Calculated properties

PBEsol gives Mn2CaSb2 (space group P-3m1, #164) a lowest ω_opt(Γ) (< 0 if imaginary) of 62.24 cm^-1.
PBE predicts that Ni4Ba3Ge12Si4 (space group I4/mmm, #139) has an atomic volume of 19.6 Å3/atom.
LDA predicts that Re2W2SeTe7 (space group P3m1, #156) has a density of electronic states g(E) within roughly 0.4 eV on either side of the Fermi level of 0.458 states/eV per atom.
HSE06 predicts that Li5NaSb2 (space group P3m1, #156) has a computed bandgap energy of 1.17 eV.
PET-MAD-S 1.6 (machine-learned potential) gives an ultrathin sheet of ZrHfSe4 (+2% uniaxial strain along the shortest lattice vector) a lowest ω_opt(Γ) (< 0 if imaginary) of 55.92 cm^-1.
rev-vdW-DF2 gives Sc3InO6 (space group Pm, #6) (at 4 GPa) (remark: doubtful) a harmonic mean of the directional hole effective masses of 1.366 m₀.
In experiments on CoSi2 (Fm-3m), the formation enthalpy is -24.6 kcal/mol (298 K). PBEsol gives CaF2-type cobalt disilicide an enthalpy of formation of -0.58 eV atom⁻¹.
PBE+D3(BJ) predicts that platinum diphosphide (space group P-3m1, #164) has an enthalpy of formation of -0.27 eV atom⁻¹.
PBE+D3(BJ) predicts that Sb2SSeTe (space group R3m, #160) (biaxially strained by +0.75% in the (0001) plane) has an out-of-plane strain ε_⊥ for the (0001) orientation of -0.802 %.
MS2 gives MoW2O9 (space group P-3m1, #164) a computed bandgap energy of 0.44 eV.
PBEsol gives MoZrN2 (space group P-6m2, #187) (at 10 GPa) a relative volume change of -3.027 %.
rSCAN predicts that Al3Ga4Sb7 (space group R3m, #160) (remark: doubtful: it includes the strain energy of another functional's geometry) has an enthalpy of formation of -0.25 eV atom⁻¹.